- amorphous In-Ga-Zn oxide (In:Ga:Zn = 2:3:1), O atom (bonded to 2 In and 1 Ga; 3.69 Å from the defect) at interstitial H (charge +1; as a hydroxyl; nearest metals Ga at 2.3 Å, Ga at 2.6 Å, In at 2.6 Å, In at 3.0 Å and Ga at 3.0 Å): r2SCAN (remark: not checked against measurements; a learned potential made the glass; without the cell's charged background, about 0.2 eV higher per unit of positive charge; with the core hole its sign may differ) initial-state contribution to the O 1s binding energy shift from the average over O atoms in the defect-free film 0.06 eV, O 1s binding energy shift in the initial-state approximation, relative to the same atom without the defect 0.38 eV
- a free-standing (110) film of 6 cation layers cut from rutile (P42/mnm) GeO2, 2×1 cell, bare, doped with 2 Sc for Ge and 1 O vacancy per 36 Å² cell, dopants in the second cation layer: r2SCAN+rVV10 (remark: this method missed its lab check) E_seg relative to the middle of the film (negative means favorable) -0.270 eV per Sc
- baddeleyite-type HfO₂, Sn–N complex (Sn_Hf–Nᵢ), charge 0, spin 1/2, about C1 symmetry, nucleus: Sn with 5 O at 2.02 to 2.14 Å and 1 N at 2.09 Å, part of the defect, 2.09 Å from the atom with the most spin: HSE06 (remark: the isotropic part lacks core polarization) Fermi contact term of the ¹¹⁹Sn hyperfine interaction 234 MHz, anisotropic ¹¹⁹Sn hyperfine coupling constant b (A∥ = a + 2b) 6.14 MHz
- a-In-Ga-O (cation ratio In:Ga = 1:2), O atom (bonded to 3 Ga; 2.28 Å from the defect) at interstitial H (charge -1; as H on metal; nearest metals In at 1.8 Å, In at 1.9 Å, Ga at 2.6 Å, Ga at 3.0 Å and Ga at 3.1 Å): LAK on r2SCAN geometries (remark: such values missed their lab check; a learned potential made the glass; usually not the lowest form at this charge; includes a lasting rearrangement of the glass) ¹⁷O QCC (C_Q) 6.47 MHz
- clean GaN(101̄0), adsorbed atomic O, coverage 1.01 per nm²: r2SCAN on r2SCAN+rVV10 geometries change in vacuum level on adsorption (after minus before) 0.36 eV
- one Zr atom on an ideal, vacancy-free InSe ML membrane (freestanding): HSE06+rVV10 on r2SCAN+rVV10 geometries (remark: the same calculation in r2SCAN+rVV10 missed its lab check; may not be converged; the highest hop lies on one face, not in the crossing) E_TS (through-sheet penetration, free atom = 0) -2.01 eV
- shorted parallel-plate capacitor made of (0001)-oriented WZ Al₀.₆₇Sc₀.₃₃N and (111)-oriented, titanium-terminated TiN electrodes, 8 cation planes thick, ordered alloy with zigzag chains of the rarer cation, rock-salt TiN strained to fit the film, abrupt single-domain model, with W in place of the metal of the electrode's first plane at its top interface: TASK on r2SCAN+rVV10 geometries (remark: not checked against measurements; the electrode is strained by up to 5.6%; an electrode reconstructed) interface-averaged electron Schottky barrier in the up-polarized state minus that in the down-polarized state -0.18 eV
- ζ-Nb₂O₅, Bi-for-Nb substitution (BiNb): r2SCAN with HSE06 band edges (remark: such peaks were too low in GaN) vertical emission energy for radiative hole capture by the -2 state 1.51 eV
- non-crystalline In–Ga–Zn oxide with [In]:[Ga]:[Zn] = 10:1:1, O atom (bonded to 4 In; 3.42 Å from the defect) at an O vacancy with one H 2.6 Å away (charge -1; as H on metal; the missing O was bonded to 3 In; the metals nearest to the vacant site are In at 1.9 Å, In at 2.2 Å, In at 2.3 Å, In at 2.9 Å and Zn at 3.2 Å): r2SCAN (remark: not checked against measurements; a learned potential made the glass; it may ionize in a larger cell; metals trap two of the electrons, and in HSE06 such forms are almost never as stable as charge +1; without the cell's charged background, about 0.2 eV higher per unit of positive charge; with the core hole its sign may differ) initial-state contribution to the O 1s binding energy shift from the average over O atoms in the defect-free film 0.08 eV, O 1s binding energy shift in the initial-state approximation, relative to the same atom without the defect -0.04 eV
- monoclinic ZrO₂ (P2₁/c), interstitial C atom (Cᵢ), net spin 0 μB at charge +4 and 1 μB at charge +3, in a metastable form at charge +3: DD-r2SCAN (remark: one charge is never the lowest (negative U); such barriers missed their lab check, and real ones can be far lower) Marcus activation energy for electron capture by the defect in charge state +4 0.06 eV
- reaction Ru(PhEt)(chd)* + O* → Ru(PhEt)* + cyclo[CH(O)CH2CH2CHCHCH]* on Ru(10-11), PhEt: ethylbenzene, chd: 1,3-cyclohexadiene: harmonic transition-state theory on rev-vdW-DF2 (remark: this method missed its lab check on barriers; an adsorbed state has a lower form, perhaps behind a barrier; a lower path, on which other bonds change too, may exist; the path's real top is probably higher; only an estimate, as no saddle converged) lg(k_f/s⁻¹) at 200 °C, site-normalised, unit coverages -35.2, lg(k_f/s⁻¹) at 300 °C, site-normalised, unit coverages -26.7, lg(k_f/s⁻¹) at 400 °C, site-normalised, unit coverages -20.7
- bare Au(111), reaction SiH4 → SiH3* + H* (dissociative adsorption), 1.16 nm² cell: r2SCAN+rVV10 R(Si-H) in the transition-state geometry, bond broken 2.05 Å, lower bound on the magnitude of the imaginary frequency at the transition state 335 cm⁻¹
- non-crystalline In–Ga–Zn oxide with [In]:[Ga]:[Zn] = 1:1:4, Zn atom (bonded to 3 O and 1 H; to 4 O without the defect; 1.71 Å from the defect) at interstitial H (charge -1; as H on metal; nearest metals Zn at 1.6 Å, Zn at 1.7 Å, In at 2.9 Å, In at 2.9 Å and Zn at 3.0 Å): HSE06 on r2SCAN geometries (remark: such values missed their lab check; a learned potential made the glass; usually not the lowest form at this charge) C_Q(⁶⁷Zn) -20.3 MHz
- NbN (P6̄m2), Sc diffusion via vacancies, on Nb's site, paired with a vacancy of Nb, rich limits set by the pure elements or spontaneous vacancies, ignoring other compounds: optB86b-vdW on r2SCAN geometries (remark: the same calculation in r2SCAN missed its lab check; diffusion in real samples may be far faster) Q with thermal equilibrium vacancies (Nb-rich limit) 6.32 eV, Q with thermal equilibrium vacancies (N-rich limit) 3.65 eV
- 4H-SiC, Y-for-C substitution (YC), 4H polytype, quasi-cubic (k) C site, charge +2, 1 unpaired electron, Y relaxed off the site: PBEsol (partly with r2SCAN force constants) + T-matrix (remark: not checked against measurements; the defect's scattering is probably a little low; a charged defect's resonance can depend on the cell's size; leaves out scattering by the defect's spin or reorientation; from a small supercell, whose images affect the defect strongly) lowest resonant phonon-scattering frequency, sharp or broad, from the scattering phase shifts 2.6 THz
- a free-standing (10-10) film of 6 cation layers cut from wurtzite (P63mc) GaN, 2×1 cell, bare, doped with 1 Y for Ga per 33 Å² cell, dopants in the middle layers: PBEsol on r2SCAN+rVV10 geometries (remark: not checked against measurements) solution energy (taking up rock-salt YN and giving off wurtzite GaN) 1.394 eV per Y, unsigned change in vacuum-level step relative to the undoped film 0.18 eV